compound; space group; system; method; remark; result
tetragonal CaRh2Ge2; I4/mmm; (100)-oriented surface, 6.2 Å film; hybrid DFT (HSE06); -; WF 4.21 eV
tetragonal Mg2ZrTi; P4mm; -; EAM (force field); doubtful: it relaxed to a cell whose proportions differ from the given one's by over 8%; "C44 41.73 GPa; Poisson's ratio νH in the Hill approximation 0.328; longitudinal acoustic velocity (polycrystalline average) 5.426 km s⁻¹; transverse acoustic velocity vT in polycrystalline form 2.748 km s⁻¹; ΘD (elastic) 331.6 K"
monoclinic Cs2PbZn2S4; C2/m; substitutional chlorine impurity at the sulfur site (Cl_S) (3-fold site), 1 in 12; hybrid DFT (HSE06); doubtful: it includes the strain energy of another functional's geometry; energy of substitution 0.84 eV
trigonal NiPtBi2; P-3m1; (11-20)-oriented surface, 6.4 Å film; hybrid DFT (HSE06); doubtful; density of states N(E) averaged over approximately EF ± 0.2 eV 0.456 states/eV per atom
orthorhombic Pd3Sb2; Ibam; (010)-oriented surface, 16.3 Å film; HSEsol; -; calculated band gap 0.00 eV
tetragonal Mg2CuInS4; I-42m; -; HISS; -; "calculated widest band gap in the vicinity of the Fermi level 2.958 eV; calculated electronic gap between occupied and empty levels 2.958 eV"
Al2MoO6; P42/mnm; -; HSE12s; -; calculated smallest direct gap 2.489 eV
cubic GdFe2; Fd-3m; substitutional manganese impurity at the iron site (Mn_Fe), 1 in 16; DFT (PBEsol); -; "density of states N(E) averaged over approximately EF ± 0.4 eV 1.178 states/eV per atom; spin polarisation near the Fermi level -25.33 %; net μ_spin per cell 79.47 μB; maximum site-projected spin moment 6.754 μB"